Computed values

compound; system; method; remark; result
the reaction SiCl2I2* → SiCl2I* + I* on Si-terminated TaSi2(10-12); -; rev-vdW-DF2; "not checked against measurements; the surface itself rearranges"; reaction energy with each species adsorbed separately -1.68 eV
amorphous Al2O3 with 7.2 OH per nm²; reaction O-H* + AlMe3 → O-AlMe2* + CH4 (AlMe3 = trimethylaluminium), 1.11 nm² cell, gas at 10 Pa; transition-state theory on rev-vdW-DF2//r²SCAN+rVV10; "this method missed its lab check on sticking probabilities; a lower path may exist; one patch of a glass that a learned potential made; the slab has a lower form"; "log10(k_rev/s⁻¹) at 250 °C -6.5; log10 of the reactive sticking probability at 250 °C 0.0"
one Mn atom on a free-standing 1H-MoSe2 sheet missing one complete MoSe_6 trigonal prism; -; HSE06+rVV10 on r²SCAN+rVV10 geometries; "the same calculation in r2SCAN+rVV10 missed its lab check; the empty opening is metastable"; "E_TS − E_free atom for penetration through the sheet -3.97 eV; ΔE_TS for passing through the sheet (ref. adatom on pristine sheet) -3.30 eV"
one Co atom on free-standing graphene with a divacancy rebuilt as three pentagons and three heptagons; where it lands; r²SCAN+rVV10; this method missed its lab check; atom–sheet distance, measured from the sheet's mid-plane 1.72 Å
Sc-doped wurtzite GaN with Sc on 50% of cation sites, confined to alternate (0001) planes; mechanically free, Ga24Sc24N48 cell, lowest of the unconstrained pathways found for reversing the polarization of 48 formula units; r²SCAN+rVV10; not checked against measurements; ΔE_sw (switching barrier) 69.9 meV per formula unit
a-In-Zn-O (cation ratio In:Zn = 1:3); O atom (neighbours Zn at 1.91 Å (which has 4 O), Zn at 2.06 Å (5 O), Zn at 2.08 Å (4 O), In at 2.15 Å (5 O)), quenched sample no. 1, free of defects, convolved with a 1 eV broadening function, energies calibrated on the observed peak of ZnO; LAK with a full core hole on r²SCAN geometries; "such values missed their lab check; a learned potential made the glass"; "O K-edge absorption threshold (taken at a cross-section of 0.25 Mb) 531.40 eV; O K-edge absorption centroid position in the 528–548 eV window 538.51 eV; energy of the 1st of 3 peaks in the oxygen K-edge X-ray absorption spectrum 533.8 eV; O K-edge absorption peak energy (2nd of 3 peaks) 538.0 eV; E_peak (O K-edge absorption, peak 3 of 3) 541.1 eV"
the Al-terminated θ-CuAl2(110) / 11.5 F atoms per nm² / Al2-terminated θ-CuAl2(110) junction; listed from the bottom up, close-packed rows parallel; DFT-r2SCAN; "this method missed its lab check; an idealized interface; the parted faces rebuild; a lower structure may exist"; work of separation at the weakest cut 0.72 J m⁻²
pristine W(110); octylphosphonic acid adsorbed, supercell area of 1.48 nm²; r²SCAN+rVV10; crowded by its periodic images; "shortest distance from the molecule's O to the surface's W 2.09 Å; largest relative O–H bond length change (elongation) in the adsorbed molecule 4 %; net QTAIM (Bader) charge of the adsorbed species -0.16 e"